compound  symmetry  system  functional  remark  result
bare TiN(100)  -  surface Ti atom (bonded to 5 N, and to C of the adsorbate; 0.1 Å below the adsorbate-free surface's top heavy atom) beside intact adsorbed (benzene)(1,3-cyclohexadiene)ruthenium, coverage 0.86 per nm²  r2SCAN ΔSCF on r2SCAN+rVV10 geometries  its lab check passed, but had no case like this; partly dissociated, with a bond stretched by over 18%  core-level Ti 2p3/2 binding-energy shift (relative to the substrate's own line) 0.07 eV; initial-state part of the Ti 2p3/2 shift (relative to the substrate's own line) 0.15 eV; final-state (screening) part of the Ti 2p3/2 shift (relative to the substrate's own line) -0.08 eV
zinc-blende aluminum arsenide  F-43m, no. 216  point defect Rh<sub>Al</sub>  r2SCAN with HSE06 band edges  -  highest stable charge 2 e; lowest stable charge -1 e
gas-phase dissociative electron attachment e⁻ + MoCp2(OH) → MoCp2 + OH⁻  -  -  r2SCAN-D4//ωB97X-D3(BJ)  not checked against measurements  thermochemical threshold energy at 0 K 1.57 eV
(2×1) Si(100) with H on every dimer atom, one each  -  etch step (*Si)2SiCl2 + Cl(g) → (*Si)SiCl3 + *Si• (Cl• breaking the Si-Si back bond; once the site has reacted with 1 HCl), cell area 1.18 nm²  r2SCAN+rVV10  the path was followed in a higher electronic state; without the halogen atom's spin-orbit coupling  zero-point correction to the reaction energy (from the separated reactants to the product) 0.03 eV